Calculated properties

compound & space group & case & method & remark & defect formation enthalpy ΔH$_f$ [eV] & observed \\
\hline
LaZnSbO & P4/nmm & neutral vacancy on the antimony sublattice (VSb), 32-atom supercell, elemental reference states & PBE+D3(BJ) & doubtful: it includes the strain energy of another functional's geometry & 1.81 & - \\
CdSnF$_6$ & R$\bar{3}$ & neutral vacancy on the cadmium sublattice (VCd), 32-atom supercell, elemental reference states & vdW-DF-C09 & doubtful: it includes the strain energy of another functional's geometry & 9.07 & - \\
HfTiN & Cmmm & neutral Ti vacancy, 24-atom cell, from the pure elements & LDA & doubtful: it includes the strain energy of another functional's geometry & 4.04 & - \\
TiNbCN & I$\bar{4}$m2 & neutral vacancy on the carbon sublattice (VC) (next to 2 Nb and 4 Ti), 32-atom supercell, elemental reference states & PBE+D2 & doubtful: it includes the strain energy of another functional's geometry & 1.41 & - \\
beta-tin Si & I41/amd & neutral Si vacancy, 32-atom cell, from the pure elements & PBE & doubtful: it includes the strain energy of another functional's geometry & 0.91 & Si (Fd-3m): vacancy formation energy 3.6 eV (error 0.5 eV) \\
Ge$_5$Si & Cm & neutral lithium interstitial defect (Li$_{\mathrm{i}}$), Ge-rich limit, 24-atom supercell under +1.5% (11$\bar{2}$0) biaxial strain ({110} of the parent cubic lattice) & PBEsol & doubtful & -0.16 & - \\
Ti8C5 & R-3m & neutral N interstitial, 26-atom cell, Ti-rich & r2SCAN+D3(BJ) & - & -4.24 & - \\
InAlAsSb & R3m & neutral antimony antisite on the aluminum site (SbAl), 28-atom supercell, elemental reference states & PBE & doubtful: it includes the strain energy of another functional's geometry & 0.87 & - \\
LaB4C2 & P4/mmm & neutral La vacancy, 28-atom cell, from the pure elements & PET-OMat-S (machine-learned potential) & - & 1.32 & - \\
MgCdSn$_2$O$_6$ & R3 & neutral magnesium antisite on the cadmium site (MgCd), 40-atom supercell, elemental reference states & PBE & - & -3.11 & - \\
HfSSe & - & neutral selenium antisite on the sulfur site (SeS) in a sheet, 36-atom supercell, elemental reference states & PBE & - & 0.35 & - \\
MgHgZn$_3$S$_5$ & Cm & neutral mercury antisite on the zinc site (HgZn) (site 3 of 3), 30-atom supercell, elemental reference states & LDA & doubtful: it includes the strain energy of another functional's geometry & 1.08 & - \\
Li2Cu2SeTe & P4mm & neutral Te-on-Se antisite, 24-atom cell, from the pure elements & PBEsol & - & 0.47 & - \\
WMoS$_2$Se$_2$ & P3m1 & neutral vacancy on the sulfur sublattice (VS) (site 4 of 4), 36-atom supercell, elemental reference states & PBE & doubtful: it includes the strain energy of another functional's geometry & 3.11 & - \\
rutile germanium dioxide & - & neutral hydrogen interstitial defect (H$_{\mathrm{i}}$), in the oxygen-rich limit, using a cell of 24 atoms & PBEsol & doubtful: it includes the strain energy of another functional's geometry & 1.74 & - \\
wurtzite aluminum nitride & P6$_3$mc & neutral nitrogen antisite on the aluminum site (NAl), in the aluminum-rich limit, using a cell of 36 atoms & PBE & doubtful: it includes the strain energy of another functional's geometry & 12.51 & - \\
RuIr & P$\bar{6}$m2 & neutral vacancy on the iridium sublattice (VIr), in the ruthenium-rich limit, using a cell of 36 atoms & MACE-MPA-0 (machine-learned potential) & - & 2.40 & - \\
Na4AuCuP2 & C2/m & neutral P vacancy, 32-atom cell, from the pure elements & PBE & - & 2.48 & - \\
LaYTa$_2$O$_8$ & C2 & neutral vacancy on the oxygen sublattice (VO) (site 4 of 4), 24-atom supercell, elemental reference states & LDA & - & 6.96 & - \\
Sn$_3$PtSe$_8$ & P2/m & neutral lithium interstitial defect (Li$_{\mathrm{i}}$), 24-atom supercell, elemental reference states & r2SCAN+D3(BJ) & - & -1.57 & - \\
PtPd$_2$Ni$_3$Si$_3$ & Amm2 & neutral platinum antisite on the silicon site (PtSi) (next to 6 Ni, 2 Pd and 1 Pt), 36-atom supercell, elemental reference states & r2SCAN & doubtful: it includes the strain energy of another functional's geometry & 4.08 & - \\
TaWS$_2$Se$_2$ & P3m1 & neutral interstitial sulfur (S$_{\mathrm{i}}$), 24-atom supercell, elemental reference states & LDA & doubtful: it includes the strain energy of another functional's geometry & 0.93 & - \\
Hf4Al2CN & P-3m1 & neutral Al interstitial, 32-atom cell, from the pure elements & PBEsol & - & 0.41 & - \\
In$_2$GaAs$_3$ & P3m1 & neutral gallium antisite on the indium site (GaIn) (site 2 of 2), 24-atom supercell, elemental reference states & LDA & doubtful: it includes the strain energy of another functional's geometry & -0.11 & - \\
Li$_2$MgMn$_3$O$_8$ & R$\bar{3}$m & neutral vacancy on the oxygen sublattice (VO) (next to 1 Li and 3 Mn), 28-atom supercell, elemental reference states & PBEsol & - & 4.00 & - \\
Sb$_2$SeTe$_2$ & P1 & neutral tellurium antisite on the selenium site (TeSe) (6-fold site), 30-atom supercell, elemental reference states & PBE+D3(BJ) & - & 0.39 & - \\
TiTaNbC3 & P3m1 & neutral N interstitial, 24-atom cell, from the pure elements & SevenNet-l3i5 (machine-learned potential) & - & 2.71 & - \\
Zn$_2$InAl$_3$O$_8$ & P1 & neutral vacancy on the oxygen sublattice (VO) (site 8 of 8), 28-atom supercell, elemental reference states & BLYP+D3 & doubtful: it includes the strain energy of another functional's geometry & 4.46 & - \\
Mg$_3$Zn$_5$S$_8$ & Pm & neutral vacancy on the sulfur sublattice (VS) (site 6 of 8), 32-atom supercell, elemental reference states & PET-OMat-S (machine-learned potential) & - & 3.77 & - \\
B1 zirconium nitride & - & neutral vacancy on the nitrogen sublattice (VN), in the nitrogen-rich limit, using a cell of 32 atoms & MACE-MPA-0 (machine-learned potential) & - & 2.98 & - \\
Cd$_2$Sn$_2$SSe$_3$ & R3m & neutral interstitial cadmium (Cd$_{\mathrm{i}}$), 32-atom supercell, elemental reference states & RPBE & doubtful: it includes the strain energy of another functional's geometry & 3.88 & - \\
ZrTaC$_2$ & R$\bar{3}$m & neutral vacancy on the tantalum sublattice (VTa), 28-atom supercell, elemental reference states & PET-OMAD-S (machine-learned potential) & - & 6.88 & - \\